## bare Si(100), with buckled dimers (p(2×2)) versus dried amorphous SiO2, with strained, exposed Si and 1.4 free OH per nm², initial uptake of BCl3 with no inhibitor, precursor at 10 Pa
transition-state theory on r²SCAN+rVV10 (no better than guessing on published processes) results
remark: this method missed its lab check on sticking probabilities; first steps on ideal surfaces, not a film's selectivity; one patch of a glass that a learned potential made; the slab has a lower form; this approach missed its lab check on selectivity; uptake on bare Si may be too high
log10 of the uptake rate on bare Si over that on dried SiO2 (400 °C): 2.8